r²SCAN+rVV10 predicts that BaIrAs (P213) has an optical reflectivity R at 450 nm of 44 %, an optical reflectivity R at 550 nm of 47 %, an optical reflectivity R at 633 nm of 40 % and an optical reflectivity R at 650 nm of 39 %.
r²SCAN+rVV10 gives monoclinic K3PuSb2Se6 (C2/m) a Bader partial charge averaged over K sites of 0.79 e, a Bader partial charge averaged over Pu sites of 1.73 e, a Bader partial charge averaged over Sb sites of 1.08 e and a Bader partial charge averaged over Se sites of -1.04 e.
r2SCAN gives trigonal RbSc(SO4)2 (P-3m1) a r2SCAN band gap before spin-orbit correction of 4.75 eV.
r2SCAN gives orthorhombic Ag4Au3 (Immm) a minimum Ag–Ag interatomic distance of 2.88 Å and a minimum Au–Au interatomic distance of 2.88 Å.
r2SCAN gives Ag2Zn2Ga5 (P-1) a hyperbolic bandwidth of 0.00 eV and a mean ε2 over 800–2500 nm (interband only, no Drude term) of 58.
r²SCAN+rVV10 predicts that monoclinic Ba2PdBi2 (C2/m) has a mean Bader basin volume V_Bader of Ba of 30.0 Å³, a mean Bader basin volume V_Bader of Pd of 26.8 Å³ and a mean Bader basin volume V_Bader of Bi of 40.2 Å³.
HSE06 predicts that low-temperature orthorhombic ammonia borane (NH3BH3) has a calculated band-gap energy of 7.43 eV.
r²SCAN+rVV10 predicts that monoclinic BaLaAlTe4 (P21/m) has an electric field gradient V_zz at Ba of -4.73 ×10²¹ V/m², an asymmetry parameter of the electric field gradient at Ba of 0.12, an abs(C_Q) for Ba of 27.0 MHz, a highest Ba NQR frequency of 13.5 MHz, an electric field gradient V_zz at La of 8.57 ×10²¹ V/m² and an asymmetry parameter of the electric field gradient at La of 0.91.
r²SCAN+rVV10 predicts that monoclinic PbTcBr6 (C2/m) has a net magnetization of 0.00 μB/atom.
r²SCAN+rVV10 gives tetragonal Ba2Sr2Bi2O (I4/mmm) a mean atomic volume of 33.7 Å3/atom.
r2SCAN gives orthorhombic Na2CuZnF8 (Cmmm) a site-projected magnetic moment of Cu of 0.99 μB and a site-projected magnetic moment of Zn of -0.20 μB.
r2SCAN predicts that cubic YbTl3 (Pm-3m) has a volume-specific absorption cross-section σ_abs/V of a small sphere in H₂O (400–700 nm) of 15 μm²/μm³ and a volume-specific absorption cross-section σ_abs/V of a small sphere in H₂O (700–1350 nm) of 1.6 μm²/μm³.
r2SCAN gives orthorhombic Sc5Mn2C7 (Cmmm) a Sc 3d electron count per atom (filled states) of 1.8, a mean energy of the filled scandium 3d states measured from the Fermi level of -2.84 eV, a Mn 3d electron count per atom (filled states) of 5.6, a mean energy of the filled manganese 3d states measured from the Fermi level of -2.73 eV, a C 2p electron count per atom (filled states) of 3.3 and a mean energy of the filled carbon 2p states measured from the Fermi level of -3.76 eV.
r2SCAN predicts that cubic PdCu4Au (F-43m) has an optical reflectivity R at 450 nm of 61 %, an optical reflectivity R at 550 nm of 67 %, an optical reflectivity R at 633 nm of 62 % and an optical reflectivity R at 650 nm of 61 %.
r2SCAN gives rhombohedral Ca2Pd7 (R-3m) a mean Bader basin volume V_Bader of Ca of 13.6 Å³ and a mean Bader basin volume V_Bader of Pd of 19.5 Å³.
r2SCAN predicts that orthorhombic Rh2SiSb (Pmc21) has a volume-specific absorption cross-section σ_abs/V of a small sphere in H₂O (400–700 nm) of 10 μm²/μm³ and a volume-specific absorption cross-section σ_abs/V of a small sphere in H₂O (700–1350 nm) of 3.7 μm²/μm³.